DFT results

We ran HSE06 on ZnCd2HgO4 (Pmn2_1, orthorhombic) and found that its calculated smallest direct gap is 0.75 eV and its calculated Eg (with SOC) is 0.72 eV. We ran r²SCAN+U on CuRaO2 (P4/mmm, tetragonal) and found that its maximum local magnetic moment is 0.51 μB, its magnetisation μ0M is 0.00 T and its FM stabilisation energy against the most favourable competing order is -94 meV per magnetic atom. We ran r2SCAN on Re2TaRuNi2O11F (Amm2, orthorhombic) and found that its volumetric mass density is 8.23 g cm⁻³, its decomposition energy (negative if stable) is 35 meV per atom, its cohesive energy per atom is 5.78 eV atom⁻¹ and its Fermi-level density of states is 0.12 per eV per atom. When alpha-MoO3 (Pnma) is calculated with r2SCAN, the decomposition energy (negative if stable) is 28 meV per atom. We ran r2SCAN on Pb2Hf3CN (P2_1/m, monoclinic) and found that its ΔHf is -0.90 eV atom⁻¹. When GeSi4H2Br (C2/m, monoclinic) is calculated with HSE06, the calculated electronic band gap is 1.96 eV. We ran HSE06 on AlCuLi2SiS5 (C222_1, orthorhombic) and found that its net magnetic moment μ is 0.00 Bohr magnetons per atom. When YBiSc2B4O12 (R-3, rhombohedral) is calculated with HSE06, the calculated Eg (with SOC) is 4.57 eV. We ran r²SCAN+rVV10 on the (201) surface of K16Hg5Te8 (P4/mmm) (remark: may be polar) and found that its E_surf is 0.32 J/m2. When BaSrRhTaO6 (F-43m) is calculated with r2SCAN, the calculated smallest direct gap is 1.64 eV. We ran r2SCAN on the (116) surface of V2W (I4/mmm) and found that its E_surf is 3.26 J/m2. When NbScSi2O8 (I-4m2, tetragonal) is calculated with r2SCAN, the ΔHf is -3.15 eV atom⁻¹. We ran r2SCAN on the (10-12) surface of TaNb3N4 (P-6m2) and found that its E_surf is 3.00 J/m2. When Pt2IrNi3 (P3m1, trigonal) is calculated with r2SCAN, the elastic shear modulus is 104 GPa and the Young's modulus E is 273 GPa. When the (010) surface of beta-WB (Cmcm) is calculated with PBEsol, the E_vac − EF is 4.71 eV. We ran r2SCAN on a (12-30)-oriented surface of WTa6N7 (P-6, hexagonal) and found that its E_surf is 2.56 J/m2. When CuIr4B3 (I4/mcm, tetragonal) is calculated with PBEsol, the ΔHf is -0.01 eV atom⁻¹. When InOs4Hf2Sb (P4/mmm, tetragonal) is calculated with r2SCAN, the V/N is 16.7 A^3/atom. We ran HSE06 on Mg3WN4 (P63mc) and found that its V/N is 12.8 A^3/atom. We ran r2SCAN on Pt8PTe7 (Cm) and found that its net magnetic moment μ is 0.00 Bohr magnetons per atom. When V4AlMgO8 (F-43m, cubic) (double counting: following, kelvin: 600) is calculated with r²SCAN+DMFT at 600 K, the magnetic-ion contribution to the states at the poorer edge of the DMFT gap (0 if there is no gap or a wide band sets it) is 0.00 %. We ran r2SCAN on a neutral O vacancy defect (VO) in tetragonal tungsten bronze Ta5Ba3O15 and found that its net moment change per monovacancy (ΔM_vac) is 0.00 μB. We ran r2SCAN on a (10-1)-oriented surface of Hf22UMgO24N16 (Pm, monoclinic) and found that its E_surf is 1.34 J/m2. When a (0001)-oriented surface of Sc2KAsS2 (P6_3/mmc, hexagonal) is calculated with r²SCAN+rVV10 (remark: may be polar), the E_surf is 1.32 J/m2. We ran r2SCAN on Ir16ZnAl15 (Fm-3m) and found that its V/N is 13.4 A^3/atom. When a neutral Ca vacancy defect (VCa) in Sn4BiCa12NaTe18 (P4/mmm, tetragonal) is calculated with r2SCAN, the net moment change per monovacancy (ΔM_vac) is 0.00 μB. When cubic Zr2C is calculated with r2SCAN, the elastic shear modulus is 72.2 GPa and the Young's modulus E is 184 GPa. When InNa7Cl8 (P4/mmm, tetragonal) is calculated with r²SCAN+rVV10, the V/N is 23.2 A^3/atom. When a neutral O vacancy defect (VO) in TaAlSrBaO6 (F-43m, cubic) is calculated with HSEsol, the net moment change per monovacancy (ΔM_vac) is 0.00 μB. When W5Si3-type Cr5Si3 is calculated with r2SCAN, the maximum local magnetic moment is 2.34 μB, the magnetisation μ0M is 0.00 T, the abs((N_↑ − N_↓)/(N_↑ + N_↓)) at EF is 0.00 % and the FM stabilisation energy against the most favourable competing order is -91 meV per magnetic atom. We ran r²SCAN+rVV10 on ZnSbO3F (Immm, orthorhombic) and found that its ΔHf is -1.91 eV atom⁻¹. We ran r2SCAN on W3TiKSi8N16 (Amm2, orthorhombic) and found that its V/N is 12.1 A^3/atom.